Within LDA, ordered Al0.5In0.25Ga0.25Sb (#111) (remark: doubtful: it includes the strain energy of another functional's geometry) is found to have a ΔH_mix relative to Al3InSb4 (P-43m) and InGa3Sb4 (P-43m) of 3.132 meV atom⁻¹.